Calculated properties

| Compound | Symmetry | Method | Volume [Å^3/atom] |
|---|---|---|---|
| rhombohedral RbNaGa₂H₈ | R3̄, no. 148 | DFT (r2SCAN) | 15.2 |
| Fe5GaAl2 | I4/mmm | DFT (r2SCAN) | 12.5 |